Calculated properties

Q: What does r2SCAN+rVV10 give for the etch step (*O)SnF3 + HF(g) → *OH + SnF4(g) (HF breaking the last Sn-O back bond; once the site has reacted with 2 HF; Sn in place of the reacting Si atom; the site also has a dative bond to *OH) on OH-terminated SiO2(101) (α-cristobalite, single silanols, 4.9 OH nm⁻²) (lateral cell size: 1.63 nm²)?
A: The change in the cell's outward dipole (after the step, with any gaseous product gone, from the surface before the step) is 0.83 e Å.

Q: What does r2SCAN+rVV10 give for the etch step (*Ge)(*Si)(*SiH)GeF + HF(g) → (*Si)(*SiH)GeF2 + *GeH (HF breaking the Ge-Ge back bond) on H/Si0.5Ge0.5(100)-(2×1) at a coverage of one H on each dimer atom (initial d(Ge–F) = 1.77 Å, d(Ge–Si) = 2.40 and 2.47 Å, d(Ge–Ge) = 2.44 Å at the reacting Ge, cleaved bond 2.44 Å, cell area 1.22 nm²) (remark: one random arrangement of the alloy)?
A: The change in the cell's outward dipole (at the transition state, from the surface before the step) is -0.05 e Å, the Hirshfeld charge of the reacting F atom (at the transition state) is -0.14 e, the Hirshfeld charge of the reacting H atom (at the transition state) is 0.05 e and the change in the cell's outward dipole (with the products adsorbed, from the surface before the step) is -0.16 e Å.

Q: What does r2SCAN+rVV10 give for the reaction O-AlMeCl* + H2O → O-AlCl(OH)* + CH4 (co-reactant's ligand exchange; following O-H* + AlMe2Cl → O-AlMeCl* + CH4; the grafted Al is bonded to two O and one OH of the surface) on hydroxylated monoclinic HfO2(001), with 7.6 bridging OH per nm² (1.06 nm² cell)?
A: The change in the cell's outward dipole (after the step, with any gaseous product gone, from the surface before the step) is 0.02 e Å.

Q: What does r2SCAN+rVV10 give for the etch step ClF(g) → Cl (on the site's neighbour Si and a further Si) + F (on the site's own Si), with the surface's Si-Si parted, and Si-Cl formed (the first reaction of ClF near the Si-Si dimer bond of (*Si)2(*SiCl)SiCl) on Cl-terminated Si(100)-(2×1) (one Cl per dimer atom) (lateral cell size: 1.18 nm²) (remark: a ligand bridges two atoms, which the equation doesn't show)?
A: The change in the cell's outward dipole (with the products adsorbed, from the surface before the step) is -0.05 e Å.

Q: What does r2SCAN+rVV10 give for the etch step *Al + *NH2 + HCl(g) → *Al-Cl + NH3(g) (HCl turning NH2 into NH3; once the site has reacted with 2 HCl) on bare AlN(10-10) (0.93 nm² cell)?
A: The change in the cell's outward dipole (after the step, with any gaseous product gone, from the surface before the step) is -0.22 e Å.

Task: estimate the r2SCAN+rVV10 result for the etch step (*Ge)2GeCl2 → the surface without it + GeCl2(g) (GeCl2 leaving; once the site has reacted with 1 HCl) on H-terminated Ge(100)-(2×1) (one H per dimer atom) (lateral cell size: 1.28 nm²).
Answer: change in the cell's outward dipole (after the step, with any gaseous product gone, from the surface before the step) 0.18 e Å

Q: What does r2SCAN+rVV10 give for the etch step (*N)(*O)2SiF + H2O(g) → (*O)2SiF(OH) + *NH (H2O breaking the Si-N back bond) on amorphous Si2N2O terminated with 1.7 NH2, 3.4 OH and 3.4 NH groups per nm² (at the Si initially bonded to F (1.59 Å), O (1.62 Å), O (1.62 Å) and N (1.70 Å), breaking its 1.70 Å bond, 1.18 nm² cell) (remark: its edge-sharing tetrahedra may be unusually reactive; one patch of a glass that a learned potential made; one site of one small amorphous model; the path runs on past a lower adduct; the surface is metastable, as it has a lower form)?
A: The change in the cell's outward dipole (with the products adsorbed, from the surface before the step) is 0.28 e Å.

Q: What does r2SCAN+rVV10 give for the etch step NF3(g) → F (on 1 C) + NF2 (near the surface, with no covalent bond to it) (NF3 breaking its N-F bond) on bare diamond(100)-(2×1) with unbuckled dimers (lateral cell size: 1.01 nm²) (remark: a structure isn't fully relaxed; r2SCAN+rVV10's magnetism here may be an artefact)?
A: The change in the cell's outward dipole (with the products adsorbed, from the surface before the step) is -0.06 e Å.

Q: What does r2SCAN+rVV10 give for the etch step *ZrF2 + *O + HF(g) + HF(g) → *ZrF2-F + *O-H + HF(g) (HF splitting its H-F bond over ZrF2 and O, with a second HF as the proton's relay) on fluorinated monoclinic ZrO2(001), with 7.5 bridging F per nm² (1.07 nm² cell)?
A: The change in the cell's outward dipole (after the step, with any gaseous product gone, from the surface before the step) is -0.04 e Å.